Q: What does PBEsol give for Y3PdAl3Si2 (P-62m)?
A: The DOS within ~0.2 eV of E_F is 0.398 states/eV per atom, the VRH shear modulus G is 66.84 GPa, the Hill-averaged Young's modulus is 164.5 GPa, the single-crystal elastic constant C11 is 164.7 GPa, the single-crystal elastic constant C12 is 65.36 GPa and the single-crystal elastic constant C13 is 67.12 GPa.

Q: What does PBEsol give for Zr incorporated on the Sr sublattice (Zr(Sr)) in SrMgNiGa (R3m) (substitution level 1/8)?
A: The DOS within ~0.4 eV of E_F is 0.688 states/eV per atom.